Computed values

amorphous mixed oxide of indium, gallium and zinc in the atomic proportions 2:1:1, In atom (bonded to 6 O; to 5 O without the defect; 2.83 Å from the defect) at interstitial H (charge -1; as a hydroxyl; nearest metals Zn at 2.5 Å, Ga at 2.8 Å, In at 2.8 Å, In at 3.0 Å and In at 3.0 Å); DFT-r2SCAN (remark: not checked against measurements; a learned potential made the glass; it may ionize in a larger cell; metals trap two of the electrons, and in HSE06 such forms are almost never as stable as charge +1; without the cell's charged background, about 0.2 eV higher per unit of positive charge; with the core hole its sign may differ); In 1s BE shift (initial state only) vs. mean In BE of the defect-free film: 0.05 eV; initial-state contribution to the In 1s binding energy shift, referenced to the same atom with no defect present: -0.29 eV
amorphous In-Ga-Zn oxide (In:Ga:Zn = 10:1:1), In atom (bonded to 6 O; to 5 O without the defect; 1.65 Å from the defect) at an O vacancy (charge +2; the missing O was bonded to 3 In; nearest metals In at 1.7 Å, In at 2.3 Å, In at 2.4 Å, In at 3.1 Å and In at 3.3 Å); DFT-r2SCAN (remark: not checked against measurements; a learned potential made the glass; includes a lasting rearrangement of the glass; without the cell's charged background, about 0.2 eV higher per unit of positive charge; with the core hole its sign may differ); In 1s BE shift (initial state only) vs. mean In BE of the defect-free film: 0.07 eV; initial-state contribution to the In 1s binding energy shift, referenced to the same atom with no defect present: 0.21 eV
amorphous InGaZnO4 of low density (4.75 g/cm³), In atom (bonded to 5 O; 3.70 Å from the defect) at an O vacancy holding one H (charge -1; as H on metal; the missing O was bonded to 1 In, 1 Ga and 1 Zn; nearest metals In at 1.7 Å, Zn at 1.8 Å, Ga at 2.3 Å, In at 3.7 Å and In at 4.2 Å); DFT-r2SCAN (remark: not checked against measurements; a learned potential made the glass; metals trap two of the electrons, and in HSE06 such forms are almost never as stable as charge +1; without the cell's charged background, about 0.2 eV higher per unit of positive charge; with the core hole its sign may differ); In 1s BE shift (initial state only) vs. mean In BE of the defect-free film: -0.11 eV; initial-state contribution to the In 1s binding energy shift, referenced to the same atom with no defect present: 0.01 eV
amorphous In-Ga-Zn oxide (In:Ga:Zn = 1:2:1), In atom (bonded to 5 O; to 6 O without the defect; 3.41 Å from the defect) at an O vacancy (charge +2; the missing O was bonded to 2 In and 1 Ga; nearest metals Ga at 2.0 Å, In at 2.0 Å, In at 2.9 Å, In at 3.4 Å and Ga at 3.5 Å); DFT-r2SCAN (remark: not checked against measurements; a learned potential made the glass; includes a lasting rearrangement of the glass; without the cell's charged background, about 0.2 eV higher per unit of positive charge; with the core hole its sign may differ); In 1s BE shift (initial state only) vs. mean In BE of the defect-free film: 0.70 eV; initial-state contribution to the In 1s binding energy shift, referenced to the same atom with no defect present: 0.46 eV
amorphous mixed oxide of indium, gallium and zinc in the atomic proportions 4:2:3, In atom (bonded to 5 O; 3.14 Å from the defect) at interstitial H (charge -1; as H on metal; nearest metals In at 1.7 Å, In at 2.4 Å, In at 3.1 Å, Zn at 3.3 Å and Zn at 3.6 Å); DFT-r2SCAN (remark: not checked against measurements; a learned potential made the glass; usually not the lowest form at this charge; without the cell's charged background, about 0.2 eV higher per unit of positive charge; with the core hole its sign may differ); In 1s BE shift (initial state only) vs. mean In BE of the defect-free film: 0.58 eV; initial-state contribution to the In 1s binding energy shift, referenced to the same atom with no defect present: 0.10 eV
amorphous mixed oxide of indium, gallium and zinc in the atomic proportions 2:1:2, In atom (with a share of the trapped electrons; neighbours O at 2.09, 2.16, 2.26 and 2.30 Å; nearest metal Ga at 2.59 Å; 3.62 Å from the defect) at an O vacancy holding one H (charge -1; as H on metal; the missing O was bonded to 2 Ga and 1 Zn; nearest metals Zn at 1.7 Å, Ga at 1.8 Å, Ga at 2.6 Å, Zn at 2.9 Å and In at 3.2 Å); DFT-r2SCAN (remark: not checked against measurements; a learned potential made the glass; it may ionize in a larger cell; metals trap two of the electrons, and in HSE06 such forms are almost never as stable as charge +1; includes a lasting rearrangement of the glass; without the cell's charged background, about 0.2 eV higher per unit of positive charge; with the core hole its sign may differ); In 1s BE shift (initial state only) vs. mean In BE of the defect-free film: 0.17 eV; initial-state contribution to the In 1s binding energy shift, referenced to the same atom with no defect present: -0.16 eV
amorphous In-Ga oxide (In:Ga = 3:1), In atom (bonded to 4 O; 2.87 Å from the defect) at an O vacancy (charge 0; the missing O was bonded to 2 In and 1 Ga; nearest metals Ga at 1.6 Å, In at 2.0 Å, In at 2.6 Å, In at 2.9 Å and In at 3.7 Å); DFT-r2SCAN (remark: not checked against measurements; a learned potential made the glass; with the core hole its sign may differ); In 1s BE shift (initial state only) vs. mean In BE of the defect-free film: 0.46 eV; initial-state contribution to the In 1s binding energy shift, referenced to the same atom with no defect present: -0.09 eV
amorphous In-Ga-Zn oxide (In:Ga:Zn = 3:1:1), In atom (bonded to 6 O; 3.71 Å from the defect) at an O vacancy (charge 0; the missing O was bonded to 2 In and 1 Ga; nearest metals Ga at 1.6 Å, In at 1.9 Å, In at 2.6 Å, In at 3.5 Å and In at 3.7 Å); DFT-r2SCAN (remark: not checked against measurements; a learned potential made the glass; it may ionize in a larger cell; with the core hole its sign may differ); In 1s BE shift (initial state only) vs. mean In BE of the defect-free film: 0.07 eV; initial-state contribution to the In 1s binding energy shift, referenced to the same atom with no defect present: -0.09 eV
amorphous mixed oxide of indium, gallium and zinc in the atomic proportions 5:1:6, In atom (bonded to 5 O; to 6 O without the defect; 3.45 Å from the defect) at an O vacancy (charge 0; the missing O was bonded to 1 In, 1 Ga and 1 Zn; nearest metals Zn at 1.5 Å, Ga at 1.7 Å, In at 2.7 Å, Zn at 3.2 Å and Zn at 3.4 Å); DFT-r2SCAN (remark: not checked against measurements; a learned potential made the glass; it may ionize in a larger cell; with the core hole its sign may differ); In 1s BE shift (initial state only) vs. mean In BE of the defect-free film: -0.15 eV; initial-state contribution to the In 1s binding energy shift, referenced to the same atom with no defect present: -0.17 eV
amorphous mixed oxide of indium, gallium and zinc in the atomic proportions 2:1:3, In atom (bonded to 6 O; 3.51 Å from the defect) at an O vacancy holding one H (charge +1; as H on metal; the missing O was bonded to 1 In and 2 Zn; nearest metals Zn at 2.0 Å, Zn at 2.2 Å, In at 2.5 Å, Zn at 3.0 Å and In at 3.1 Å); DFT-r2SCAN (remark: not checked against measurements; a learned potential made the glass; without the cell's charged background, about 0.2 eV higher per unit of positive charge; with the core hole its sign may differ); In 1s BE shift (initial state only) vs. mean In BE of the defect-free film: 0.14 eV; initial-state contribution to the In 1s binding energy shift, referenced to the same atom with no defect present: 0.08 eV
amorphous mixed oxide of indium, gallium and zinc in the atomic proportions 1:4:1, In atom (bonded to 5 O; 3.34 Å from the defect) at an O vacancy (charge +2; the missing O was bonded to 1 In and 2 Ga; nearest metals In at 2.2 Å, Ga at 2.7 Å, Ga at 2.8 Å, In at 3.3 Å and Ga at 3.5 Å); DFT-r2SCAN (remark: not checked against measurements; a learned potential made the glass; without the cell's charged background, about 0.2 eV higher per unit of positive charge; with the core hole its sign may differ); In 1s BE shift (initial state only) vs. mean In BE of the defect-free film: 0.44 eV; initial-state contribution to the In 1s binding energy shift, referenced to the same atom with no defect present: 0.08 eV
In2O3 with an amorphous structure, In atom (bonded to 4 O; to 5 O without the defect; 2.53 Å from the defect) at an O vacancy (charge +2; the missing O was bonded to 4 In; nearest metals In at 2.5 Å, In at 2.6 Å, In at 2.6 Å, In at 2.8 Å and In at 3.3 Å); DFT-r2SCAN (remark: not checked against measurements; a learned potential made the glass; without the cell's charged background, about 0.2 eV higher per unit of positive charge; with the core hole its sign may differ); In 1s BE shift (initial state only) vs. mean In BE of the defect-free film: 0.24 eV; initial-state contribution to the In 1s binding energy shift, referenced to the same atom with no defect present: 0.50 eV
amorphous mixed oxide of indium, gallium and zinc in the atomic proportions 4:1:1, In atom (bonded to 5 O and 1 H; to 5 O without the defect; 2.11 Å from the defect) at an O vacancy holding two H (charge +2; as one H on metal and a hydroxyl; the missing O was bonded to 3 In and 1 Zn; nearest metals Zn at 1.9 Å, In at 2.1 Å, In at 2.2 Å, In at 2.4 Å and In at 3.6 Å); DFT-r2SCAN (remark: not checked against measurements; a learned potential made the glass; without the cell's charged background, about 0.2 eV higher per unit of positive charge; with the core hole its sign may differ); In 1s BE shift (initial state only) vs. mean In BE of the defect-free film: 0.55 eV; initial-state contribution to the In 1s binding energy shift, referenced to the same atom with no defect present: 0.35 eV
amorphous In-Ga mixed oxide with a molar In-to-Ga ratio of 2:1, In atom (bonded to 6 O; 3.47 Å from the defect) at an O vacancy (charge +2; the missing O was bonded to 2 In and 1 Ga; nearest metals Ga at 1.8 Å, In at 2.5 Å, In at 2.6 Å, In at 2.9 Å and In at 3.4 Å); DFT-r2SCAN (remark: not checked against measurements; a learned potential made the glass; includes a lasting rearrangement of the glass; without the cell's charged background, about 0.2 eV higher per unit of positive charge; with the core hole its sign may differ); In 1s BE shift (initial state only) vs. mean In BE of the defect-free film: 0.56 eV; initial-state contribution to the In 1s binding energy shift, referenced to the same atom with no defect present: 0.06 eV
amorphous In-Zn mixed oxide with a molar In-to-Zn ratio of 1:1, In atom (bonded to 4 O; to 5 O without the defect; 2.59 Å from the defect) at interstitial H (charge -1; as a hydroxyl; nearest metals Zn at 2.5 Å, Zn at 2.5 Å, Zn at 2.6 Å, In at 2.6 Å and In at 2.6 Å); DFT-r2SCAN (remark: not checked against measurements; a learned potential made the glass; metals trap two of the electrons, and in HSE06 such forms are almost never as stable as charge +1; without the cell's charged background, about 0.2 eV higher per unit of positive charge; with the core hole its sign may differ); In 1s BE shift (initial state only) vs. mean In BE of the defect-free film: -0.22 eV; initial-state contribution to the In 1s binding energy shift, referenced to the same atom with no defect present: 0.24 eV
amorphous In-Ga-Zn oxide (In:Ga:Zn = 3:1:2), In atom (with a share of the trapped electrons; neighbours O at 2.03, 2.17 and 2.17 Å; nearest metal In at 2.67 Å; 4.28 Å from the defect) at interstitial H (charge -1; as a hydroxyl; nearest metals Zn at 2.5 Å, Ga at 2.6 Å, Zn at 2.6 Å, Zn at 2.6 Å and In at 2.7 Å); DFT-r2SCAN (remark: not checked against measurements; a learned potential made the glass; it may ionize in a larger cell; metals trap two of the electrons, and in HSE06 such forms are almost never as stable as charge +1; includes a lasting rearrangement of the glass; without the cell's charged background, about 0.2 eV higher per unit of positive charge; with the core hole its sign may differ); In 1s BE shift (initial state only) vs. mean In BE of the defect-free film: 0.31 eV; initial-state contribution to the In 1s binding energy shift, referenced to the same atom with no defect present: 0.08 eV